compound, space group, functional, min. optical phonon freq. at Γ (imag. as negative) [1/cm]
Hf2NiC, Cmcm, PET-OMat-S (machine-learned potential), 69.04
ordered Ga0.75Al0.25P0.25Sb0.75, P3m1, SevenNet-l3i5 (machine-learned potential), 37.18
ordered BiSbS1.5Te1.5, P2/m, rVV10, 19.83
Sc4NiCu2Ga, R-3m, PET-OMat-S (machine-learned potential), 60.34
CaZr4Zn5, P4/mmm, PET-OMAD-S (machine-learned potential), 52.94
Ir3Rh5, P4/mmm, DFT-PBEsol, 70.88
Y4AgAl3, P4/mmm, PET-MAD-S 1.6 (machine-learned potential), 68.10
Ti2NbMo3, Amm2, PET-OMat-S (machine-learned potential), 126.7
Fe2Co2Ni, R3m, MACE-MPA-0 (machine-learned potential), 58.26
Y3NiIn5, P-62m, PET-OMat-S (machine-learned potential), 76.99
Sc2BiSe, R3m, DFT-PBEsol, 98.24
YCu4Zn2, I4/mmm, PET-MAD-S 1.6 (machine-learned potential), 101.7
Ti2Fe, I4/mmm, DFT-PBEsol, 202.2
HfTiNbN3, P3m1, DFT-PBEsol, 128.7
Ca2Nb2O7, C2/m, MACE-MPA-0 (machine-learned potential), 80.06
Fe5PtPdNi3, Amm2, PET-OMat-S (machine-learned potential), 94.40